DFT results

According to transition-state theory on optB88-vdW//r2SCAN+rVV10, Mo(CO)6 adsorbed on a full inhibitor layer of benzotriazole (bound by benzotriazole + OH* → C6H4N3* + H2O; 2.1 per nm²) on non-crystalline SiO2 with 4.1 surface OH groups per square nanometer (slab cell with a surface area of 1.45 nm²) (remark: not checked against measurements; one patch of a glass that a learned potential made; the slab has a lower form; with estimated vibrations) has an activation energy of non-dissociative desorption at 250 °C (Arrhenius) of 0.82 eV, a log10 of the first-order rate constant for molecular desorption in s⁻¹ at 150 °C of 6.6, a log10 of the first-order rate constant for molecular desorption in s⁻¹ at 250 °C of 8.5 and a log10 of the first-order rate constant for molecular desorption in s⁻¹ at 350 °C of 9.8.
According to transition-state theory on rev-vdW-DF2//r2SCAN+rVV10, RuO4 adsorbed on a full inhibitor layer of benzotriazole (bound by benzotriazole → C6H5N3*; 1.9 per nm²) on pristine Ru(0001) (slab cell with a surface area of 1.57 nm²) (remark: not checked against measurements; with estimated vibrations) has an activation energy of non-dissociative desorption at 250 °C (Arrhenius) of 3.27 eV, a log10 of the first-order rate constant for molecular desorption in s⁻¹ at 150 °C of -21.2, a log10 of the first-order rate constant for molecular desorption in s⁻¹ at 250 °C of -13.7 and a log10 of the first-order rate constant for molecular desorption in s⁻¹ at 350 °C of -8.7.
According to transition-state theory on rev-vdW-DF2//r2SCAN+rVV10, TaCl5 adsorbed on a full inhibitor layer of butanethiol (bound by BuSH → C4H9* + S* + ½ H2; 2.7 per nm²) on pristine W(110) (slab cell with a surface area of 1.48 nm²) (remark: not checked against measurements; it binds more strongly between the inhibitors; rates may be too high at low temperature; with estimated vibrations) has an activation energy of non-dissociative desorption at 400 °C (Arrhenius) of 0.61 eV, a log10 of the first-order rate constant for molecular desorption in s⁻¹ at 250 °C of 10.7, a log10 of the first-order rate constant for molecular desorption in s⁻¹ at 400 °C of 12.1 and a log10 of the first-order rate constant for molecular desorption in s⁻¹ at 550 °C of 12.9.
At the transition-state theory on rev-vdW-DF2//r2SCAN+rVV10 level, bis(dimethylamino)dimethylsilane adsorbed on β-Si3N4(0001) with 6.0 OH and 6.0 NH per nm² (1.50 nm² cell) (remark: not checked against measurements; the slab has a lower form) shows an activation energy of non-dissociative desorption at 250 °C (Arrhenius) of 0.84 eV, a log10 of the first-order rate constant for molecular desorption in s⁻¹ at 150 °C of 8.2, a log10 of the first-order rate constant for molecular desorption in s⁻¹ at 250 °C of 10.1, a log10 of the first-order rate constant for molecular desorption in s⁻¹ at 350 °C of 11.4 and a log10 of the first-order rate constant for molecular desorption in s⁻¹ at 450 °C of 12.3.